We ran the study of adsorption in HSE06 (starting from r2SCAN's structures) on the (112) surface of Cu6Si2Zr (space group P4/mmm) and found that its H adsorption energy (HSE06) is -0.394 eV.
We ran the study of adsorption in HSE06 (starting from r2SCAN's structures) on the (0001) surface of LiLa2FeO6 (space group R-3) and found that its H adsorption energy (HSE06) is -2.00 eV.
We ran the study of adsorption in HSE06 (starting from r2SCAN+rVV10's structures) on the (001) surface of Ag2BaGeS4 (space group I-42m) and found that its H adsorption energy (HSE06) is 1.08 eV.
We ran the study of adsorption in HSE06 (starting from r2SCAN's structures) on the (10-12) surface of Al3Hf2Zr2 (space group P6/mmm) and found that its H adsorption energy (HSE06) is -1.302 eV.
We ran the study of adsorption in HSE06 (starting from r2SCAN's structures) on the (110) surface of chalcopyrite cadmium silicon diarsenide (space group I-42d) and found that its H adsorption energy (HSE06) is 0.01 eV.
We ran the study of adsorption in HSE06 (starting from r2SCAN's structures) on the (11-22) surface of OZr2 (space group P312) and found that its H adsorption energy (HSE06) is -1.39 eV.
When the (010) surface of Ag2GeHgSTe3 (space group Cm) is calculated with the study of adsorption in HSE06 (starting from r2SCAN+rVV10's structures) (remark: at this coverage), the H adsorption energy (HSE06) is 0.77 eV.
When the (001) surface of AlBaInTe4 (space group P4/nbm) (slab: large) is calculated with the study of adsorption in HSE06 (starting from r2SCAN's structures), the H adsorption energy (HSE06) is 0.08 eV.
We ran the study of adsorption in HSE06 (starting from r2SCAN's structures) on the (100) surface of SSc2Si (space group I41/amd) (slab: large) and found that its H adsorption energy (HSE06) is -0.28 eV.
When the (210) surface of AsHfTi (space group Pnma) is calculated with the study of adsorption in HSE06 (starting from r2SCAN's structures), the H adsorption energy (HSE06) is -1.37 eV, the N adsorption energy (HSE06) is -2.60 eV and the ΔΔE_ads(H − N) from HSE06 hybrid DFT is 1.23 eV.
We ran the study of adsorption in HSE06 (starting from r2SCAN's structures) on the (210) surface of NbPRh (space group Pnma) and found that its H adsorption energy (HSE06) is -0.77 eV, its E_ads of CO (HSE06) is -1.684 eV and its HSE06-calculated ΔE_H* − ΔE_CO* is 0.92 eV.
We ran the study of adsorption in HSE06 (starting from r2SCAN's structures) on the (112) surface of LaPd2Si2 (space group I4/mmm) and found that its H adsorption energy (HSE06) is -0.553 eV.
When the (201) surface of ordered Zr0.25Ti0.75N (space group Cmmm) is calculated with the study of adsorption in HSE06 (starting from r2SCAN's structures), the H adsorption energy (HSE06) is -0.17 eV, the E_ads of OH (HSE06) is -1.647 eV and the HSE06-calculated ΔE_H* − ΔE_OH* is 1.47 eV.
When the (010) surface of NiY3 (space group Pnma) is calculated with the study of adsorption in HSE06 (starting from r2SCAN's structures), the H adsorption energy (HSE06) is -1.20 eV, the E_ads of CO (HSE06) is -2.881 eV and the HSE06-calculated ΔE_H* − ΔE_CO* is 1.68 eV.
We ran the study of adsorption in HSE06 (starting from r2SCAN+rVV10's structures) on the (010) surface of CsYZnTe3 (space group Cmcm) (remark: at this coverage) and found that its H adsorption energy (HSE06) is 1.76 eV.
We ran the study of adsorption in HSE06 (starting from r2SCAN's structures) on the (103) surface of ScZr2N3 (space group Immm) and found that its H adsorption energy (HSE06) is -0.21 eV, its Cl adsorption energy (HSE06) is -2.32 eV and its ΔΔE_ads(H − Cl) from HSE06 hybrid DFT is 2.11 eV.